crystal & case & theory & remark & ν̃_harm [cm-1] \\
\hline
α-cristobalite SiO2(101) with 4.9 single silanols per nm² & gain peak (mostly the O-H stretch of weakly hydrogen-bonded OH bonded to Si; the lower in wavenumber of 2 such) in the infrared difference spectrum (after less before, reacting groups only, field normal to the surface, 20 cm-1 line width) of the step Mg-O-H* + HfCl4 → Mg-O-HfCl3* + HCl (earlier: MgCp2 binds at O-H and loses Cp as CpH, then H2O replaces the grafted group's Cp with OH, releasing CpH), 1.6 nm² cell & r²SCAN+rVV10 & such values missed their lab check in r2SCAN+rVV10; other bonds also changed, which the equation doesn't show; the product may have lower forms & 3683 \\